Calculated properties

At the LDA level, Cu substituting for Mn in TaMnRuAl [F-43m] (12.5% Cu) shows a largest spin moment on one atom of 0.296 μB.